PBEsol gives Ga5N2P2Sb(11-20) (No. 160) (7.3 Å thick) a conduction band minimum below the vacuum level of 4.33 eV. WC predicts that the (001) surface of WPt2 intermetallic (No. 63) (11.3 Å thick) has a work function Φ of 5.41 eV. HSE12 gives the (010) surface of Sr2ZnGa2 intermetallic (No. 12) (9.4 Å thick) a work function Φ of 3.07 eV. PBEsol gives Ti2HgBr4 (titanium mercury bromide) (No. 12) an a of 19.13 Å, a lattice parameter b of 3.346 Å and a c-axis lattice parameter of 6.098 Å. DSH predicts that Pb at the Mn position in quadruple perovskite YMn3Al4O12 (substituted fraction x = 1/6) (remark: not the ground state) has a maximum spin magnetic moment on a single atom of 3.992 μB. PET-OMAD-S (machine-learned potential) gives Cr3Si-type Ta3Pt a bulk modulus of 225 GPa. PBEsol predicts that Ge at the Si position in CaAl2Si2 (calcium aluminum silicide) (No. 194) (substituted fraction x = 1/12) has a substitution energy E_sub of -0.26 eV. mBEEF predicts that the neutral Ti vacancy in ordered Zr0.5Ti0.5Se1.25Te0.75 (No. 1) (36-atom cell, chemical potentials of the pure elements) (remark: doubtful: it includes the strain energy of another functional's geometry) has a ΔEf of 4.83 eV.